Formula & Space group & System & Theory & I vacancy migration barrier along the lowest-energy path (machine-learning potential) [eV] \\
\hline
Ba$_2$CaCs$_6$I$_{12}$ & R-3 & ion: I, by: vacancy, directions: 1 & a learned potential (on structures that it relaxed and DFT didn't) & 0.40 \\